Computed values

| Crystal | Case | Functional | r(C-Si) at the TS, bond formed [Å] | r(Al-F) at the TS, bond formed [Å] | Aluminum-carbon distance in the transition-state geometry, for the bond that breaks [Å] | Fluorine-silicon distance in the transition-state geometry, for the bond that breaks [Å] | Lower bound on ν‡, the imaginary frequency at the saddle point [cm^-1] |
|---|---|---|---|---|---|---|---|
| α-cristobalite SiO2(101) with 4.9 F atoms per nm² | ligand transfer F* + Al(CH3)3 → CH3* + AlF(CH3)2, which hands CH3 to a top Si atom (originally bonded to 3 O and 1 F), surface unit cell of 1.63 nm² | r²SCAN+rVV10 | 2.33 | 1.89 | 2.06 | 1.70 | 120 |